DFT results

Crystal & Symmetry & Functional & Remark & Highest zone-center phonon [cm-1] \\
\hline
AgCu$_{9}$ & C2/m & PET-MAD-S 1.6 (machine-learned potential) & without LO-TO splitting & 235 \\
MoIr4Cu3Al4 & C2 & PBEsol & without LO-TO splitting & 393 \\
BaCaGa & P4/nmm & PBEsol & without LO-TO splitting & 196 \\
Zr$_{5}$Cu$_{2}$Al & I4/mmm & PBEsol & without LO-TO splitting & 264 \\
InSbSe & Cm & PET-OMat-S+D3(BJ) (machine-learned potential) & without LO-TO splitting & 208 \\
Ti2ZrMoSe8 & C2/m & rVV10 & without LO-TO splitting & 272 \\
Ba$_{2}$HfOS$_{3}$ & Immm & PBEsol & without LO-TO splitting & 386 \\
ordered InP$_{0.8}$As$_{0.2}$ & R$\bar{3}$m & PET-MAD-S 1.6 (machine-learned potential) & without LO-TO splitting & 256 \\
WMoCrC$_{3}$ & P3m1 & PBEsol & without LO-TO splitting & 736 \\
CaMgGa$_{2}$ & Fm$\bar{3}$m & PET-OMAD-S (machine-learned potential) & without LO-TO splitting & 210 \\
ordered InP$_{0.5}$As$_{0.5}$ & P4/mmm & PBEsol & without LO-TO splitting & 215 \\
ZrTi$_{2}$Fe$_{3}$ & P4/mmm & r2SCAN & without LO-TO splitting & 373 \\
FeGa$_{2}$Al$_{6}$ & P$\bar{6}$2m & PBEsol & without LO-TO splitting & 325 \\
Sc$_{3}$Pt$_{2}$Ga$_{3}$ & P$\bar{6}$2m & PBEsol & without LO-TO splitting & 282 \\
Ag$_{2}$GeTe$_{3}$ & Imm2 & SevenNet-0 (machine-learned potential) & without LO-TO splitting & 208 \\
FeAuZn & P4/nmm & SevenNet-l3i5 (machine-learned potential) & doubtful: it relaxed to a cell whose proportions differ from the given one's by over 8%; without LO-TO splitting & 240 \\
Co$_{5}$Pd$_{3}$ & R3m & MEAM (force field) & without LO-TO splitting & 316 \\
FeCo$_{3}$Ni$_{4}$ & R3m & MEAM (force field) & without LO-TO splitting & 304 \\
Mg5Rh6Te & Cmmm & PET-OMat-S (machine-learned potential) & without LO-TO splitting & 325 \\
CsNaHgTe$_{2}$ & I$\bar{4}$m2 & WC & without LO-TO splitting & 205 \\
Hf$_{2}$TiAl$_{3}$ & P6$_{3}$/mmc & MACE-MPA-0 (machine-learned potential) & without LO-TO splitting & 355 \\
CuIrS$_{2}$ & C2/m & PBEsol & without LO-TO splitting & 425 \\
NiCu$_{2}$Zn$_{3}$ & P4/mmm & PET-OMat-S (machine-learned potential) & without LO-TO splitting & 234 \\
HfNb$_{2}$MoC$_{4}$ & C2/m & PBEsol & without LO-TO splitting & 677 \\